Computed values

| compound | space group | case | functional | remark | formation energy E$_f$ [eV] |
|---|---|---|---|---|---|
| rock-salt cadmium oxide | - | Vac$_\text{Cd}^{0}$, 32-atom supercell, O-rich conditions | SevenNet-0 (machine-learned potential) | - | 0.51 |
| nickel oxide | R-3m, rhombohedral | Vac$_\text{O}^{0}$, 28-atom supercell, Ni-rich conditions | GGA-PBE | - | 1.12 |
| cubic barium stannate | - | Vac$_\text{Sn}^{0}$, 40-atom supercell, elemental reference states | RPBE | doubtful: it includes the strain energy of another functional's geometry | 9.36 |
| GeSi$_2$N$_4$ | P2$_1$/m, monoclinic | Vac$_\text{Ge}^{0}$, 28-atom supercell, elemental reference states | SevenNet-0+D3(BJ) (machine-learned potential) | - | 9.10 |